Calculated properties

Gallium-site cadmium (8-fold site) in Ga3PdPt4Sr2 in #115 (site fraction 1/12) was studied in LDA, where its N(E) within ~0.4 eV of EF equals 0.426 states/eV per atom. Germanium-site cadmium in L12 Ni3Ge (site fraction 1/8) was studied in r2SCAN, where its N(E) within ~0.4 eV of EF equals 0.798 states/eV per atom. Within HISS, Ga5Cu6Sc3 in #12 is found to have a N(E) within ~0.4 eV of EF of 0.362 states/eV per atom. Within mBEEF, a neutral vacancy on the aluminum sublattice in AlPt6Mg in #123 (32 atoms per supercell) is found to have a N(E) within ~0.4 eV of EF of 0.696 states/eV per atom. A neutral Pd vacancy (next to 4 Se and 2 Te) in Pd2TeSe3 in Pc (24-atom cell) was studied in PBEsol, where its N(E) within ~0.4 eV of EF equals 0.572 states/eV per atom. A neutral Au-on-Zn antisite in LaYAuZn in F-43m (32-atom cell) was studied in PBEsol, where its N(E) within ~0.4 eV of EF equals 0.899 states/eV per atom. Ag substituting for Pd in La2Pd2In in P4/mbm (1 in 12) was studied in HSE06, where its N(E) within ~0.4 eV of EF equals 0.538 states/eV per atom. A neutral vacancy on the ruthenium sublattice in Ru2VMg in #123 (32 atoms per supercell) was studied in r2SCAN, where its N(E) within ~0.4 eV of EF equals 0.672 states/eV per atom. Within SOGGA, a neutral Ge vacancy (site 5 of 5) in Sn2Ge5Si in Pm (32-atom cell) is found to have a N(E) within ~0.4 eV of EF of 0.217 states/eV per atom. Within SG4, germanium-site arsenic in Au3BaGe in #12 (site fraction 1/6) is found to have a N(E) within ~0.4 eV of EF of 0.383 states/eV per atom. Within HSE06+D3(BJ), selenium-site bromine (3-fold site) in Sb8Se3 in #12 (site fraction 1/9) is found to have a N(E) within ~0.4 eV of EF of 0.203 states/eV per atom. Neutral carbon at an interstitial site in Mo5W3 in #229 (32 atoms per supercell) was studied in optB88-vdW, where its N(E) within ~0.4 eV of EF equals 0.630 states/eV per atom. Within TPSS, magnesium-site lead in Rh2Mg in #227 (with 25% lead) is found to have a N(E) within ~0.4 eV of EF of 0.906 states/eV per atom. A neutral Al vacancy in Pt2CuAl2 in P4/mbm (30-atom cell) was studied in HSE06, where its N(E) within ~0.4 eV of EF equals 0.205 states/eV per atom. A neutral vacancy on the aluminum sublattice (next to 5 Al, 4 Co and 1 Sc) in Al8Co4Sc in #139 (26 atoms per supercell) was studied in LDA, where its N(E) within ~0.4 eV of EF equals 0.738 states/eV per atom. Within r2SCAN, a neutral vacancy on the titanium sublattice (site 2 of 2) in Ti3Zr2HfN6 in #10 (24 atoms per supercell) is found to have a N(E) within ~0.4 eV of EF of 0.338 states/eV per atom. Within vdW-DF3-opt2, Ga substituting for Al in Zr5Cu2Al in C2/m (1 in 4) is found to have a N(E) within ~0.4 eV of EF of 0.875 states/eV per atom. Within PBEsol, Fe11Ni2Co2Pt in P4/mmm (middle pair) is found to have a N(E) within ~0.4 eV of EF of 0.955 states/eV per atom, a spin polarization near the Fermi level of -46.44 %, a net spin magnetisation per cell of 34.42 Bohr magnetons, a maximum atom-resolved spin moment of 2.735 Bohr magnetons and a pairwise interaction energy ΔE_int (positive = repulsive) of 0.049 eV. Within r2SCAN+rVV10, a neutral vacancy on the calcium sublattice in SnPd2Ca in #194 (32 atoms per supercell) is found to have a N(E) within ~0.4 eV of EF of 0.470 states/eV per atom. Zinc-site gold (6-fold site) in ZnCu2O4 in #160 (site fraction 1/4) was studied in LDA, where its N(E) within ~0.4 eV of EF equals 0.856 states/eV per atom. Al3Zn4AgBa2 in #115 was studied in LDA, where its N(E) within ~0.4 eV of EF equals 0.538 states/eV per atom. A neutral vacancy on the magnesium sublattice (next to 12 Co, 1 Mg and 3 Nb) in Co8NbMg3 in #156 (36 atoms per supercell) was studied in r2SCAN+rVV10, where its N(E) within ~0.4 eV of EF equals 0.820 states/eV per atom, its spin polarization near the Fermi level equals -46.53 % and its maximum atom-resolved spin moment equals 1.859 Bohr magnetons. Pb substituting for V in paramontroseite VO2 in Pnma (1 in 8) was studied in HISS (remark: doubtful: the cell isn't fully relaxed), where its N(E) within ~0.4 eV of EF equals 0.002 states/eV per atom, its net spin magnetisation per cell equals 5 Bohr magnetons and its maximum atom-resolved spin moment equals 0.844 Bohr magnetons. IrMgSrO6 in #149 was studied in vdW-DF3-opt1, where its N(E) within ~0.4 eV of EF equals 0.542 states/eV per atom. Within r2SCAN, Cu8Pt in #139 is found to have a N(E) within ~0.4 eV of EF of 0.285 states/eV per atom. A neutral Ge vacancy (4-fold site) in Zr2Ge3SiN8 in Imm2 (28-atom cell) was studied in PBEsol, where its N(E) within ~0.4 eV of EF equals 0.290 states/eV per atom. Ru5Mn in #10 was studied in vdW-DF-C09, where its N(E) within ~0.4 eV of EF equals 1.122 states/eV per atom, its spin polarization near the Fermi level equals 1.20 % and its maximum atom-resolved spin moment equals 1.560 Bohr magnetons. Within r2SCAN+D3(BJ), HfSeTe in #8 is found to have a N(E) within ~0.4 eV of EF of 0.141 states/eV per atom. Neutral antisite titanium on the tantalum sublattice (next to 12 Co, 2 Ta and 2 Ti) in Co8NbTa2Ti in #25 (24 atoms per supercell) was studied in WC, where its N(E) within ~0.4 eV of EF equals 1.516 states/eV per atom, its spin polarization near the Fermi level equals -16.31 %, its net spin magnetisation per cell equals 7.114 Bohr magnetons and its maximum atom-resolved spin moment equals 0.567 Bohr magnetons. Within r2SCAN, a neutral C interstitial in Rh4Ni in I4/mmm (25-atom cell) is found to have a N(E) within ~0.4 eV of EF of 1.315 states/eV per atom. Within N12, a neutral vacancy on the bismuth sublattice in Bi4Sc5Te in #87 (30 atoms per supercell) is found to have a N(E) within ~0.4 eV of EF of 0.497 states/eV per atom. NiFeZr4As2 in #6 was studied in r2SCAN+rVV10, where its N(E) within ~0.4 eV of EF equals 0.722 states/eV per atom.